Computed values

When a W interstitial defect in monoclinic hafnia (M_tot = 1 μ_B at q = +3, M_tot = 0 μ_B at q = +2) is calculated with DFT-HSE06, the E(3+/2+) - E_VBM is 3.17 eV and the E_CBM - E(3+/2+) is 2.55 eV.
When a substitutional Pd impurity at the Ti site in tetragonal STO (M_tot = 0 μ_B at q = 0, M_tot = 1 μ_B at q = -1) is calculated with HISS (remark: depends on the cell's size; may include a distortion of the host itself; this method missed its lab check), the E(0/−) - E_VBM is 2.54 eV and the E_CBM - E(0/−) is 1.52 eV.
When the complex formed by a substitutional Se atom and a substitutional S atom in diamond cubic silicon (global-minimum configuration found for each charge state) is calculated with DFT-HSE06, the E(+/0) - E_VBM is 1.02 eV, the pressure coefficient of the energy separation from the VBM up to the (+1/0) level is -11 meV/GPa and the d[E_C − ε(+1/0)]/dP is -7 meV/GPa.
When interstitial W in cubic Sc2O3 (space group Ia-3) is calculated with DFT-HSE06 (remark: a lower state may be missing; spin-orbit coupling matters here, and is left out; less sure for a partly filled d or f shell; a charge may not be stable; the host's gap may be too narrow; this method missed its lab check), the E(3+/2+) - E_VBM is 3.07 eV, the E_CBM - E(3+/2+) is 2.65 eV, the E(2+/+) - E_VBM is 3.28 eV and the E_CBM - E(2+/+) is 2.43 eV.
We ran HISS on the complex formed by an Al-site vacancy and a substitutional Ca impurity at the Al site in wurtzite aluminum nitride (M_tot = 1 μ_B at q = +1, M_tot = 0 μ_B at q = 0) (remark: the same atoms are lower as another defect; this method missed its lab check) and found that its E(+/0) - E_VBM is 1.88 eV and its E_CBM - E(+/0) is 4.73 eV.
We ran r2SCAN with HSE06 band edges on a substitutional Re impurity at the Si site in silicon carbodiimide nitride (space group Aea2, orthorhombic) (remark: spin-orbit coupling matters here, and is left out; less sure for a partly filled d or f shell; the carriers may be the host's own; a charge may not be stable; the host's gap may be too narrow) and found that its E(−/2−) - E_VBM is 4.38 eV and its E_CBM - E(−/2−) is 1.39 eV.
We ran G0W0@r2SCAN + r2SCAN+rVV10 relaxation energies on a substitutional Re impurity at the Al site in Al4Sb3As (space group P-43m, cubic) (ordered alloy) (remark: spin-orbit coupling matters here, and is left out; less sure for a partly filled d or f shell; not converged with the cell's size; not checked against measurements) and found that its E(+/0) - E_VBM is 0.53 eV.
When a substitutional Gd impurity at the Mo site in rhombohedral molybdenum disulphide is calculated with r2SCAN+rVV10 with HSE06 band edges (remark: a charge may not be stable; an unsure finite-size correction; this method missed its lab check; 4f levels left out), the E(2−/3−) - E_VBM is 1.29 eV and the E_CBM - E(2−/3−) is 0.14 eV.
We ran DFT-r2SCAN on C on Si's site next to a vacancy of Si in 4H-SiC (space group P63mc) (in its lowest form at each charge) (remark: the spin is unsure; its two charges lie on unlike sites or axes; not checked against measurements) and found that its E(0/−) - E_VBM is 1.06 eV, its pressure coefficient of the energy separation from the VBM up to the (0/-1) level is -1 meV/GPa and its d[E_C − ε(0/-1)]/dP is 3 meV/GPa.
When a substitutional La impurity at the Zr site in m-zirconium dioxide (M_tot = 2 μ_B at q = +1, M_tot = 1 μ_B at q = 0) is calculated with DD-r2SCAN (remark: the same atoms are lower as another defect; the host itself traps this carrier about as well), the E(+/0) - E_VBM is 0.75 eV and the E_CBM - E(+/0) is 5.26 eV.
We ran dielectric-dependent range-separated hybrid r2SCAN on Nb substituting for Se in free-standing monolayer 2H-MoSe2 (remark: such values missed their lab check) and found that its E(+/0) - E_VBM is 1.13 eV, its E_CBM - E(+/0) is 1.30 eV, its Fermi-level position of the +1/0 charge-state transition, with the vacuum level as zero is -4.85 eV, its E(0/−) - E_VBM is 2.27 eV, its E_CBM - E(0/−) is 0.16 eV and its Fermi-level position of the 0/-1 charge-state transition, with the vacuum level as zero is -3.71 eV.
We ran DD-r2SCAN on N on O's site next to interstitial F in alpha-quartz SiO2 (space group P3221) (net spin 0 μB at charge 0 and 1 μB at charge -1) and found that its E(0/−) - E_VBM is 5.97 eV and its E_CBM - E(0/−) is 4.61 eV.